Simulation summary

O monovacancy close to the am-Al2O3/beta-Ga2O3(-201) heterointerface, 1.0 Å deep in the a-Al2O3 layer measured from interface 2, bonded to 3 Al by HSE06 hybrid DFT (remark: one site in one model; one charge is only metastable; a lower structure may be missing; this method missed its lab check) => transition level above valence band of β-Ga2O3 (+2/+1) 5.06 eV, transition level below conduction band of β-Ga2O3 (+2/+1) -0.87 eV, transition level above valence band of amorphous Al2O3 (+2/+1) 4.35 eV, transition level below conduction band of amorphous Al2O3 (+2/+1) 1.09 eV, transition level above valence band of β-Ga2O3 (+2/0) 4.54 eV, transition level below conduction band of β-Ga2O3 (+2/0) -0.35 eV